Relaxed structures from a DFT study of the reaction O-H* + Ti(NMe2)4 → O-Ti(NMe2)3* + HNMe2 (first ligand exchange) on hydroxylated monoclinic ZrO2(001), with 7.5 bridging OH per nm²

They can include metastable forms, forms that only their symmetry keeps from distorting, and reference structures, such as a clean host or a free molecule. Many lattices were held, and may come from another functional. Learned potentials proposed many of the starting structures, and made any amorphous part.

A slab (6 C, 33 H, 3 N, 72 O, 1 Ti and 32 Zr atoms), relaxed in r2SCAN+rVV10 with the first 36 atoms held:
147
Lattice="10.2553 0 0 0 10.4642 0 0 0 30" pbc="T T F"
H 3.344 1.965 6.001
H 8.471 1.965 6.001
H 3.344 7.197 6
H 8.47 7.197 6.002
O 3.894 1.322 6.456
O 9.021 1.323 6.457
O 3.893 6.554 6.456
O 9.021 6.554 6.457
H 0.603 0.282 6.557
H 5.73 0.278 6.562
H 0.602 5.511 6.561
H 5.73 5.51 6.561
O 4.349 3.903 6.783
O 9.478 3.904 6.783
O 4.349 9.136 6.783
O 9.477 9.136 6.783
O 1.222 0.825 7.076
O 6.349 0.824 7.077
O 1.222 6.057 7.077
O 6.349 6.056 7.077
Zr 3.026 5.014 7.702
Zr 8.153 5.014 7.702
Zr 3.026 10.246 7.702
Zr 8.154 10.246 7.702
Zr 5.121 2.435 7.93
Zr 10.249 2.435 7.93
Zr 5.122 7.667 7.93
Zr 10.249 7.667 7.93
O 1.74 3.493 8.247
O 6.868 3.492 8.246
O 1.74 8.725 8.247
O 6.868 8.724 8.246
O 3.649 1.244 9.036
O 8.777 1.244 9.037
O 3.649 6.476 9.036
O 8.777 6.476 9.037
O 4.074 3.926 9.341
O 9.196 3.925 9.344
O 4.07 9.156 9.333
O 9.199 9.155 9.334
O 0.865 1.638 9.837
O 5.988 1.644 9.842
O 0.861 6.868 9.843
O 5.989 6.872 9.851
Zr 2.502 2.796 10.239
Zr 7.621 2.806 10.248
Zr 2.501 8.026 10.235
Zr 7.632 8.03 10.241
Zr 4.761 0.222 10.668
Zr 9.889 0.224 10.669
Zr 4.778 5.448 10.687
Zr 9.889 5.454 10.678
O 1.32 4.285 10.991
O 6.454 4.287 11.015
O 1.312 9.508 10.988
O 6.444 9.514 10.987
O 3.193 1.333 11.618
O 8.316 1.338 11.628
O 3.196 6.566 11.632
O 8.318 6.565 11.64
O 3.667 3.873 11.925
O 8.794 3.886 11.941
O 3.66 9.109 11.908
O 8.79 9.1 11.916
O 0.404 0.928 12.549
O 5.535 0.924 12.558
O 5.531 6.145 12.597
O 0.41 6.156 12.567
Zr 2.097 4.989 12.868
Zr 7.257 5.005 12.931
Zr 2.088 10.224 12.865
Zr 7.225 10.219 12.869
Zr 4.37 2.419 13.309
Zr 9.466 2.422 13.314
Zr 9.46 7.635 13.322
Zr 4.345 7.663 13.298
O 0.9 3.535 13.666
O 6.038 3.547 13.695
O 0.876 8.775 13.697
O 5.999 8.781 13.681
O 2.796 1.282 14.196
O 7.887 1.295 14.217
O 2.757 6.532 14.232
O 7.908 6.543 14.254
O 3.229 3.981 14.51
O 3.209 9.209 14.482
O 8.336 9.209 14.482
O 8.389 3.999 14.578
O 10.227 1.695 15.254
O 5.087 1.768 15.327
O 5.02 7.028 15.347
O 10.205 7.002 15.351
Zr 1.686 2.769 15.57
Zr 6.871 2.799 15.612
Zr 1.712 8.007 15.581
Zr 6.849 7.981 15.605
Zr 3.823 0.216 15.833
Zr 8.93 0.199 15.833
Zr 3.818 5.452 15.822
Zr 9.037 5.455 16.09
O 5.616 4.451 16.398
O 0.542 9.687 16.386
O 5.638 9.655 16.429
O 0.551 4.26 16.455
O 2.483 1.301 16.768
O 7.605 1.294 16.78
H 6.257 5.101 16.778
O 2.354 6.417 16.812
O 7.457 6.484 16.785
H 1.166 10.317 16.803
H 6.267 10.25 16.884
O 2.974 9.058 17.047
O 8.1 9.082 17.038
O 8.029 3.841 17.142
O 2.973 3.879 17.109
H 3.609 8.454 17.447
H 8.672 8.442 17.472
H 8.505 3.136 17.593
H 3.523 3.239 17.574
H 0.005 2.215 17.69
Ti 1.41 4.925 18.142
H 0.592 7.978 18.05
N 9.943 6.057 18.373
C 0.157 2.21 18.772
C 10.244 7.432 18.775
H 0.745 1.313 19.022
H 4.28 6.909 18.983
H 9.32 8.004 18.961
N 0.815 3.422 19.213
H 2.645 7.58 19.189
H 9.425 2.094 19.256
H 8.739 4.533 19.251
H 8.048 6.158 19.31
H 4.679 4.57 19.391
N 2.77 5.49 19.445
C 8.981 5.582 19.385
C 3.331 6.817 19.554
H 0.524 7.452 19.737
H 3.34 3.508 19.888
C 3.728 4.526 19.954
H 9.39 5.72 20.397
H 3.582 7.054 20.6
C 0.873 3.403 20.666
H 1.437 2.531 21.032
H 1.335 4.312 21.049
H 3.977 4.726 21.008
H 10.114 3.327 21.087

A slab (6 C, 33 H, 3 N, 72 O, 1 Ti and 32 Zr atoms), relaxed in r2SCAN+rVV10 with the first 36 atoms held:
147
Lattice="10.2553 0 0 0 10.4642 0 0 0 30" pbc="T T F"
H 3.344 1.965 6.001
H 8.471 1.965 6.001
H 3.344 7.197 6
H 8.47 7.197 6.002
O 3.894 1.322 6.456
O 9.021 1.323 6.457
O 3.893 6.554 6.456
O 9.021 6.554 6.457
H 0.603 0.282 6.557
H 5.73 0.278 6.562
H 0.602 5.511 6.561
H 5.73 5.51 6.561
O 4.349 3.903 6.783
O 9.478 3.904 6.783
O 4.349 9.136 6.783
O 9.477 9.136 6.783
O 1.222 0.825 7.076
O 6.349 0.824 7.077
O 1.222 6.057 7.077
O 6.349 6.056 7.077
Zr 3.026 5.014 7.702
Zr 8.153 5.014 7.702
Zr 3.026 10.246 7.702
Zr 8.154 10.246 7.702
Zr 5.121 2.435 7.93
Zr 10.249 2.435 7.93
Zr 5.122 7.667 7.93
Zr 10.249 7.667 7.93
O 1.74 3.493 8.247
O 6.868 3.492 8.246
O 1.74 8.725 8.247
O 6.868 8.724 8.246
O 3.649 1.244 9.036
O 8.777 1.244 9.037
O 3.649 6.476 9.036
O 8.777 6.476 9.037
O 4.074 3.926 9.34
O 9.197 3.925 9.344
O 4.07 9.156 9.334
O 9.199 9.155 9.335
O 0.864 1.638 9.841
O 5.987 1.646 9.845
O 0.86 6.87 9.844
O 5.987 6.876 9.854
Zr 2.502 2.797 10.238
Zr 7.621 2.807 10.248
Zr 2.5 8.026 10.235
Zr 7.632 8.03 10.241
Zr 4.762 0.221 10.669
Zr 9.889 0.223 10.671
Zr 4.777 5.448 10.686
Zr 9.887 5.454 10.678
O 1.32 4.288 10.988
O 6.459 4.295 11.006
O 1.311 9.507 10.993
O 6.447 9.516 10.985
O 3.191 1.333 11.622
O 8.317 1.339 11.629
O 3.196 6.569 11.631
O 8.317 6.563 11.641
O 3.666 3.873 11.921
O 8.797 3.886 11.941
O 3.659 9.113 11.912
O 8.791 9.097 11.919
O 0.399 0.921 12.555
O 5.535 0.918 12.557
O 5.526 6.141 12.603
O 0.408 6.153 12.571
Zr 2.096 4.988 12.864
Zr 7.255 5.005 12.929
Zr 2.083 10.22 12.872
Zr 7.229 10.219 12.867
Zr 4.361 2.41 13.303
Zr 9.472 2.426 13.315
Zr 9.457 7.631 13.328
Zr 4.349 7.67 13.296
O 0.909 3.526 13.66
O 6.043 3.53 13.669
O 0.874 8.767 13.707
O 6.005 8.784 13.677
O 2.789 1.275 14.203
O 7.895 1.295 14.219
O 2.76 6.532 14.227
O 7.901 6.544 14.254
O 3.233 3.974 14.506
O 3.206 9.205 14.491
O 8.342 9.213 14.488
O 8.389 3.998 14.573
O 10.235 1.702 15.267
O 5.085 1.76 15.314
O 5.023 7.046 15.343
O 10.202 6.991 15.364
Zr 1.688 2.778 15.582
Zr 6.867 2.79 15.587
Zr 1.713 7.996 15.588
Zr 6.856 7.99 15.609
Zr 3.819 0.215 15.839
Zr 8.931 0.21 15.839
Zr 3.837 5.456 15.795
Zr 9.033 5.44 16.097
O 5.637 4.468 16.332
O 0.57 4.277 16.427
O 0.535 9.673 16.391
O 5.63 9.662 16.432
H 6.273 5.109 16.732
O 2.512 1.335 16.787
O 7.596 1.298 16.782
O 2.363 6.402 16.808
O 7.466 6.505 16.794
H 1.157 10.276 16.843
H 6.264 10.263 16.873
O 8.089 9.108 17.044
O 7.989 3.84 17.118
O 3.048 3.937 17.129
O 2.955 9.059 17.058
H 3.556 8.457 17.509
H 8.647 8.477 17.508
H 3.538 3.235 17.572
H 8.291 3.16 17.725
H 9.913 2.514 17.898
H 0.286 7.895 17.948
Ti 1.454 4.932 18.126
N 9.883 5.902 18.366
H 4.262 6.346 18.423
H 0.685 1.285 18.643
C 10.056 7.31 18.73
C 0.204 2.261 18.809
H 9.078 7.761 18.965
N 1.19 3.279 19.115
H 7.963 5.724 19.24
H 8.952 4.258 19.355
C 8.983 5.343 19.389
C 3.826 6.428 19.423
N 2.556 5.752 19.515
H 2.645 1.826 19.559
H 9.736 2.129 19.631
H 0.407 7.425 19.639
H 3.741 7.504 19.66
C 2.181 2.716 20.015
H 4.56 6.004 20.128
H 2.962 3.441 20.239
H 9.316 5.633 20.395
C 2.09 5.772 20.889
H 1.723 2.389 20.962
H 1.16 5.21 20.993
H 1.911 6.802 21.24
H 2.832 5.33 21.575

A slab (6 C, 33 H, 3 N, 72 O, 1 Ti and 32 Zr atoms), relaxed in r2SCAN+rVV10 with the first 36 atoms held:
147
Lattice="10.2553 0 0 0 10.4642 0 0 0 30" pbc="T T F"
H 3.344 1.965 6.001
H 8.471 1.965 6.001
H 3.344 7.197 6
H 8.47 7.197 6.002
O 3.894 1.322 6.456
O 9.021 1.323 6.457
O 3.894 6.554 6.456
O 9.021 6.554 6.456
H 0.603 0.282 6.557
H 5.73 0.278 6.562
H 0.602 5.511 6.561
H 5.73 5.51 6.561
O 4.349 3.903 6.783
O 9.478 3.904 6.783
O 4.349 9.136 6.783
O 9.477 9.136 6.783
O 1.222 0.825 7.076
O 6.349 0.824 7.078
O 1.222 6.057 7.077
O 6.349 6.056 7.077
Zr 3.026 5.014 7.702
Zr 8.153 5.014 7.702
Zr 3.026 10.246 7.702
Zr 8.154 10.246 7.702
Zr 5.121 2.435 7.93
Zr 10.249 2.435 7.93
Zr 5.122 7.667 7.93
Zr 10.249 7.667 7.93
O 1.74 3.493 8.247
O 6.868 3.492 8.246
O 1.74 8.725 8.247
O 6.868 8.724 8.246
O 3.649 1.244 9.036
O 8.777 1.244 9.037
O 3.649 6.476 9.036
O 8.777 6.476 9.036
O 4.074 3.926 9.34
O 9.195 3.926 9.344
O 4.071 9.156 9.334
O 9.198 9.155 9.335
O 0.862 1.64 9.842
O 5.986 1.645 9.845
O 0.858 6.872 9.848
O 5.987 6.875 9.853
Zr 2.502 2.798 10.238
Zr 7.621 2.806 10.247
Zr 2.5 8.026 10.235
Zr 7.631 8.03 10.242
Zr 4.76 0.222 10.669
Zr 9.888 0.222 10.67
Zr 4.776 5.447 10.687
Zr 9.886 5.454 10.679
O 1.32 4.291 10.985
O 6.458 4.292 11.008
O 1.313 9.51 10.988
O 6.446 9.517 10.985
O 3.19 1.334 11.621
O 8.315 1.338 11.628
O 3.195 6.567 11.632
O 8.314 6.565 11.641
O 3.666 3.873 11.922
O 8.794 3.884 11.942
O 3.659 9.11 11.91
O 8.789 9.099 11.917
O 0.395 0.913 12.557
O 5.531 0.917 12.561
O 0.401 6.147 12.578
O 5.527 6.139 12.601
Zr 2.091 4.984 12.866
Zr 7.254 5.001 12.928
Zr 2.084 10.219 12.869
Zr 7.225 10.219 12.868
Zr 4.358 2.413 13.307
Zr 9.468 2.419 13.312
Zr 9.457 7.638 13.325
Zr 4.343 7.663 13.295
O 0.911 3.509 13.647
O 6.04 3.536 13.68
O 0.88 8.764 13.696
O 6.005 8.774 13.673
O 2.784 1.274 14.202
O 7.888 1.296 14.216
O 2.754 6.529 14.227
O 7.908 6.534 14.258
O 3.227 3.972 14.505
O 3.207 9.204 14.489
O 8.337 9.216 14.487
O 8.397 3.983 14.581
O 10.217 1.704 15.275
O 5.07 1.773 15.317
O 5.02 7.032 15.342
O 10.191 7.023 15.364
Zr 1.674 2.773 15.581
Zr 6.864 2.779 15.596
Zr 1.712 8 15.587
Zr 6.842 7.994 15.609
Zr 3.812 0.216 15.837
Zr 8.914 0.21 15.848
Zr 3.825 5.448 15.801
Zr 9.028 5.453 16.059
O 0.578 4.315 16.378
O 5.627 4.468 16.376
O 0.529 9.673 16.387
O 5.626 9.667 16.419
H 6.275 5.177 16.636
O 7.517 1.246 16.758
O 2.5 1.331 16.785
O 2.357 6.407 16.809
O 7.438 6.49 16.786
H 1.15 10.281 16.835
H 6.266 10.304 16.809
O 8.088 9.091 17.043
O 8.042 3.827 17.08
O 3.031 3.926 17.126
O 2.953 9.063 17.056
H 3.548 8.462 17.516
H 8.665 8.457 17.48
H 3.517 3.222 17.57
H 7.635 3.959 17.94
H 0.278 7.889 17.938
H 9.629 2.657 18.034
Ti 1.422 4.919 18.105
H 0.517 1.344 18.439
N 9.856 5.902 18.355
H 4.191 6.438 18.44
C 10.047 7.308 18.722
C 0.075 2.294 18.787
H 9.077 7.772 18.965
N 1.12 3.264 19.066
H 7.946 5.746 19.254
H 2.535 1.753 19.439
H 8.946 4.263 19.366
C 8.966 5.351 19.387
C 3.738 6.493 19.435
N 2.513 5.735 19.512
H 0.409 7.412 19.625
H 9.761 2.057 19.701
H 3.582 7.561 19.671
C 2.123 2.654 19.92
H 2.938 3.349 20.123
H 4.487 6.117 20.152
H 9.302 5.645 20.391
H 1.687 2.338 20.881
C 2.056 5.689 20.888
H 1.156 5.078 20.979
H 1.829 6.696 21.274
H 2.824 5.263 21.555

A slab (6 C, 33 H, 3 N, 72 O, 1 Ti and 32 Zr atoms), relaxed in r2SCAN+rVV10 with the first 36 atoms held:
147
Lattice="10.2553 0 0 0 10.4642 0 0 0 30" pbc="T T F"
H 3.344 1.965 6.001
H 8.471 1.965 6.001
H 3.344 7.197 6
H 8.47 7.197 6.002
O 3.894 1.322 6.456
O 9.021 1.323 6.457
O 3.893 6.554 6.456
O 9.021 6.554 6.457
H 0.603 0.282 6.557
H 5.73 0.278 6.562
H 0.602 5.511 6.561
H 5.73 5.51 6.561
O 4.349 3.903 6.783
O 9.478 3.904 6.783
O 4.349 9.136 6.783
O 9.477 9.136 6.783
O 1.222 0.825 7.076
O 6.349 0.824 7.077
O 1.222 6.057 7.077
O 6.349 6.056 7.077
Zr 3.026 5.014 7.702
Zr 8.153 5.014 7.702
Zr 3.026 10.246 7.702
Zr 8.154 10.246 7.702
Zr 5.121 2.435 7.93
Zr 10.249 2.435 7.93
Zr 5.122 7.667 7.93
Zr 10.249 7.667 7.93
O 1.74 3.493 8.247
O 6.868 3.492 8.246
O 1.74 8.725 8.247
O 6.868 8.724 8.246
O 3.649 1.244 9.036
O 8.777 1.244 9.037
O 3.649 6.476 9.036
O 8.777 6.476 9.037
O 4.072 3.921 9.333
O 9.198 3.925 9.325
O 4.079 9.158 9.334
O 9.19 9.157 9.354
O 5.998 1.625 9.834
O 0.858 6.886 9.85
O 5.997 6.861 9.829
O 0.847 1.654 9.866
Zr 2.505 2.792 10.24
Zr 7.631 2.796 10.234
Zr 2.504 8.036 10.237
Zr 7.618 8.034 10.251
Zr 4.776 0.221 10.679
Zr 9.885 0.217 10.69
Zr 4.756 5.454 10.667
Zr 9.893 5.451 10.664
O 1.33 4.297 10.969
O 6.424 4.256 11.002
O 1.332 9.544 10.962
O 6.446 9.509 11.028
O 3.202 1.329 11.632
O 3.186 6.563 11.625
O 8.317 6.568 11.63
O 8.307 1.337 11.66
O 3.663 3.873 11.921
O 8.792 3.866 11.873
O 3.675 9.103 11.907
O 8.781 9.112 11.969
O 5.557 6.198 12.515
O 0.381 0.883 12.597
O 5.564 0.96 12.566
O 0.376 6.112 12.573
Zr 7.237 5.013 12.843
Zr 2.084 4.977 12.863
Zr 2.097 10.213 12.862
Zr 7.24 10.236 12.927
Zr 4.345 2.414 13.325
Zr 9.461 2.427 13.303
Zr 4.358 7.642 13.295
Zr 9.475 7.629 13.344
O 0.899 3.494 13.64
O 0.929 8.701 13.589
O 6.008 8.817 13.718
O 5.95 3.655 13.754
O 2.757 1.284 14.211
O 2.783 6.512 14.203
O 7.863 6.517 14.243
O 7.89 1.306 14.324
O 8.363 3.986 14.388
O 3.192 3.966 14.505
O 3.231 9.196 14.478
O 8.378 9.221 14.62
O 5.061 1.75 15.307
O 5.118 6.905 15.268
O 10.214 7.002 15.3
O 10.17 1.817 15.355
Zr 1.726 7.968 15.538
Zr 1.72 2.775 15.604
Zr 6.834 2.899 15.568
Zr 6.814 8.023 15.619
Zr 3.809 0.197 15.833
Zr 9.005 0.27 15.943
Zr 3.796 5.425 15.854
Zr 8.886 5.397 15.877
O 0.558 9.682 16.161
O 0.527 4.471 16.334
O 5.5 9.486 16.443
O 5.508 4.372 16.562
H 1.142 10.253 16.701
O 2.458 1.277 16.768
H 1.136 5.088 16.789
O 2.481 6.533 16.781
O 7.703 6.706 16.838
O 7.346 1.297 16.92
O 7.975 3.925 16.865
H 6.201 4.869 17.031
O 2.904 3.86 17.092
O 2.866 9.105 17.078
O 7.995 9.25 17.282
H 3.423 8.408 17.44
H 5.714 9.646 17.433
H 3.525 3.231 17.472
H 8.488 8.464 17.561
H 9.5 2.721 18.101
N 9.554 0.612 18.307
H 0.871 2.023 18.334
Ti 7.526 0.538 18.545
C 10.071 1.951 18.627
H 10.014 9.061 18.808
H 1.147 10.145 18.784
H 7.401 3.581 18.944
C 0.08 10.08 19.037
H 5.063 7.937 19.128
H 6.83 7.92 19.062
N 5.976 9.848 19.055
H 4.778 1.117 19.21
H 3.873 10.06 19.209
C 5.973 8.458 19.473
C 4.797 0.08 19.56
H 10.013 2.149 19.707
N 7.36 1.759 19.988
C 7.323 3.206 19.967
H 10.249 10.235 20.125
H 6.385 3.571 20.417
H 8.153 3.633 20.551
H 5.99 8.362 20.571
H 4.769 0.1 20.66
H 7.367 0.123 21.314
C 7.373 1.22 21.33
H 6.494 1.548 21.906
H 8.268 1.547 21.883
